Simulation summary

| formula | space group | case | method | remark | result |
|---|---|---|---|---|---|
| Zr2Sn2PtS10 | P-3m1 | Sc substituting for Zr, 1 in 6 | optB88-vdW | doubtful: it includes the strain energy of another functional's geometry | ΔE_sub 0.3 eV |
| SrBiO2Br | P21/m | Sb substituting for Bi, 1 in 6 | vdW-DF3-opt1 | - | ΔE_sub -0.2 eV |
| rhombohedral Pd2Te3 | R-3m | neutral Pd(Te) (3-fold site), 35-atom cell, Pd-rich growth conditions | mBEEF | doubtful: it includes the strain energy of another functional's geometry | E_f 0.0 eV |
| trigonal Ag3Mg4Rh2 | P-3m1 | (0001) facet, 8.4 Å thick film | PBEsol | - | work function 4.2 eV |
| hexagonal Si3Yb5 | P6_3/mcm | - | HISS | - | computed VBM–CBM gap 0.0 eV |
| InAl5Sb6 | Pm | Ti substituting for Al (site 3 of 5), 1 in 10 | HSE06 | - | computed largest eigenvalue gap in the neighborhood of the Fermi level 1.136 eV; computed occupied-unoccupied gap 1.136 eV; total magnetization of the cell 1 Bohr magnetons; maximum atom-resolved spin moment 0.981 Bohr magnetons |
| orthorhombic Cu2O3 | Cmmm | - | PBEsol+DMFT | - | largest lasting magnetic moment of any d shell in the paramagnetic regime 0.353 Bohr magnetons; instantaneous d-shell moment (maximum over sites) 1.025 Bohr magnetons |
| trigonal Co3GaTi2 | P-3m1 | - | WC | doubtful: it includes the strain energy of another functional's geometry | formation enthalpy -0.5 eV atom⁻¹ |
| monoclinic CaHK3O8P2 | C2/m | neutral V(Ca), supercell size: 60 atoms, reference: pure elements | PET-OMat-S+D3(BJ) (machine-learned potential) | - | E_f 9.7 eV |
| tetragonal AgIn8 | I4/mmm | (110) facet, 13.9 Å thick film | r2SCAN | - | work function 4.2 eV |
| tetragonal Al4La2MgZn3 | P-4m2 | neutral V(Al) (site 3 of 3), supercell size: 30 atoms, reference: pure elements | PBEsol | - | E_f 0.9 eV |
| orthorhombic AuLa4Pt3 | Pmm2 | neutral V(La) (next to 4 Au and 3 Pt), supercell size: 32 atoms, reference: pure elements | HSE06 | doubtful: it includes the strain energy of another functional's geometry | E_f 2.8 eV |
| tetragonal HfLi2S4Zn | P-42m | - | PBEsol | - | crystal density 3.824 g/cm3; mean nearest-neighbour (NN) spacing 2.365 Å; cell parameter a 5.426 Å; cell parameter along the c axis 5.693 Å; average nearest-neighbor distance around Li (CN = 4) 2.415 Å |
| tetragonal CuInSiTe4 | I-4 | Se(Te), site fraction 1/20 | HSE06 | - | computed largest eigenvalue gap in the neighborhood of the Fermi level 1.873 eV; computed occupied-unoccupied gap 1.873 eV |
| rhombohedral CdMg3O7Zn3 | R3m | neutral V(Mg) (site 1 of 3), supercell size: 42 atoms, reference: pure elements | PBEsol | - | E_f 8.3 eV |
| hexagonal Fe6Ge2Si | P-62m | (10-10) facet, 22.3 Å thick film | r2SCAN | - | surface energy γ 1.7 J/m^2 |
| V6Cu3Ag | Amm2 | - | SOGGA | - | computed VBM–CBM gap 0.0 eV |
| monoclinic Pt5Sn | C2/m | (100) facet, 16.7 Å thick film | r2SCAN+SOC | doubtful: it includes the strain energy of another functional's geometry | surface energy γ 1.9 J/m^2 |
| rhombohedral Hg2SeTe | R3m | Li(Hg) (site 1 of 8), with 12.5% lithium | HSE06 | - | computed occupied-unoccupied gap 0.000 eV |
| tetragonal Co2Ni4Zr | I4/mmm | (101) facet, 11.0 Å thick film | HSE06 | - | computed VBM–CBM gap 0.0 eV |
| tetragonal Ca2YZn3 | P4/mmm | (110) facet, 10.1 Å thick film | SCAN+rVV10 | doubtful: it includes the strain energy of another functional's geometry | surface energy γ 1.0 J/m^2 |
| cubic AlFe2Ge | Fm-3m | Sb(Ge), site fraction 1/8 | r2SCAN+rVV10 | doubtful | total magnetization of the cell 0.962 Bohr magnetons |
| orthorhombic As8Ga5In3 | Fmm2 | Ge(As) (next to 4 Ga), site fraction 1/16 | r2SCAN+D3(BJ)-ATM+SOC | doubtful: it includes the strain energy of another functional's geometry | ΔE_sub 1.3 eV |
| Ga4Al4As6BiSb | Pm | - | HSE06 | doubtful: it includes the strain energy of another functional's geometry | mixing energy relative to Ga2Al2As3Sb and Ga2Al2As3Bi in the R3m structure 3.000 meV/atom |
| cubic K2O3Pb2 | I2_13 | Bi(Pb), site fraction 1/8 | PBEsol | - | ΔE_sub 0.9 eV |
| tetragonal N5Ti2Zr3 | I4/mmm | (001) facet, 11.1 Å thick film | r2SCAN | - | work function 1.9 eV |
| tetragonal Fe6NiPdPt2 | P4mm | - | PBEsol | - | magnetization M 1.8 μB per atom |
| monoclinic Li3O4Os | C2/m | (010) facet, 5.8 Å thick film | N12 | not the ground state | magnetization M 0.2 μB per atom |
| wurtzite MgTe | - | Y(Mg), site fraction 1/24 | HSE06 | - | total magnetization of the cell 1 Bohr magnetons |
| monoclinic BaCu2O6Sr3 | C2 | - | PBEsol | doubtful: it relaxed to a cell whose proportions differ from the given one's by over 8% | DOS near E_F (about ±0.4 eV) 0.136 states/eV per atom; mixing energy relative to Ba2CuO3 and Sr2CuO3 in the Immm structure 15.96 meV/atom |
| AuAlS2 | P2/c | (110) surface, 12.6 Å film | HSE06 | - | mean nearest-neighbour (NN) spacing 2.309 Å; film thickness (nucleus to nucleus) 12.51 Å; closest atom–atom distance 2.158 Å |
| trigonal N2PU2 | P-3m1 | (11-20) facet, 3.7 Å thick film | PET-OMat-S (machine-learned potential) | - | surface energy γ 1.4 J/m^2 |